Computed values

We ran DFT (r2SCAN) on vanadium replacing Cu in stannite-type copper cadmium tin selenide (1/8 substitution) (remark: doubtful: the moment doesn't fit the electron count, so bands are partly filled on this k-mesh) and found that its net spin moment of the cell is 3.478 μB and its largest spin moment on one atom is 2.508 μB.
When Co_Ru in ruthenium silver fluoride RuAgF6 (space group P-31c, no. 163) (1/6 substitution) is calculated with optB88-vdW, the net spin moment of the cell is 17 μB and the largest spin moment on one atom is 1.942 μB.
We ran DFT-PBEsol on Al_i⁰ in CsH4AlO2F4 (space group C2/c, no. 15) (simulation box of 24 atoms) and found that its net spin moment of the cell is 1 μB.
We ran WC on Fe_Mn in calcium manganese fluoride CaMnF6 (space group Fm-3m, no. 225) (1/4 substitution) and found that its net spin moment of the cell is 13 μB and its largest spin moment on one atom is 3.298 μB.
We ran DFT-PBEsol on W_Cr in hafnium titanium chromium nitride Hf2TiCrN4 (space group I-4m2, no. 119) (1/4 substitution) (remark: doubtful) and found that its net spin moment of the cell is 7.686 μB.
When V_Ti⁰ in calcium titanium trioxide (CaTiO3) (space group Imma, no. 74) (simulation box of 40 atoms) is calculated with SCAN+rVV10 (remark: doubtful: the moment doesn't fit the electron count, so bands are partly filled on this k-mesh), the net spin moment of the cell is 3.821 μB and the largest spin moment on one atom is 0.631 μB.
We ran DFT (LDA) on S_Br in CsRbBrI (space group P4/mmm, no. 123) (1/8 substitution) and found that its net spin moment of the cell is 1 μB and its largest spin moment on one atom is 0.893 μB.
When Fe_Si in copper(II) metasilicate (CuSiO3) (space group Pmma, no. 51) (1/6 substitution) is calculated with rVV10 (remark: not the ground state), the net spin moment of the cell is 4 μB and the largest spin moment on one atom is 3.188 μB.
We ran DFT (r2SCAN) on F_O (4-fold site) in RbScSe2O6 (space group P63mc, no. 186) (1/24 substitution) and found that its net spin moment of the cell is 1 μB and its largest spin moment on one atom is 0.198 μB.
We ran DFT (r2SCAN) on P_S (site 3 of 4) in KYGeS4 (space group P21, no. 4) (1/16 substitution) and found that its net spin moment of the cell is 1 μB and its largest spin moment on one atom is 0.364 μB.
We ran DFT (r2SCAN) on P substituting for Te (next to 4 Zn) in HgZn2S2Te (space group P3m1) (1 in 8) (remark: doubtful) and found that its net spin moment of the cell is 0.109 μB and its largest spin moment on one atom is 0.019 μB.
When V_S⁰ (next to 4 Sc) in scandium copper sulfide Sc5CuS8 (space group F-43m, no. 216) (simulation box of 28 atoms) is calculated with r2SCAN+D3(BJ)-ATM, the net spin moment of the cell is 0.000 μB and the largest spin moment on one atom is 0.000 μB.
We ran MS-B86bl on Ge substituting for Mo in La2MoO6 (space group I41/acd) (1 in 4) and found that its net spin moment of the cell is 2 μB and its largest spin moment on one atom is 0.344 μB.
We ran rVV10 on Ge_N (4-fold site) in N2H3I3 (space group P21/m, no. 11) (1/8 substitution) (remark: doubtful: the moment doesn't fit the electron count, so bands are partly filled on this k-mesh) and found that its net spin moment of the cell is 0.556 μB and its largest spin moment on one atom is 0.129 μB.
We ran DFT (r2SCAN) on S_Tl⁰ in lithium thorium thallium sulfide Li2ThTl2S4 (space group C2/m, no. 12) (simulation box of 36 atoms) and found that its net spin moment of the cell is 1 μB and its largest spin moment on one atom is 0.204 μB.
When V_P⁰ in BaMgPF (space group P4/nmm, no. 129) (simulation box of 64 atoms) is calculated with DFT-PBEsol (remark: doubtful), the net spin moment of the cell is 0.500 μB and the largest spin moment on one atom is 0.013 μB.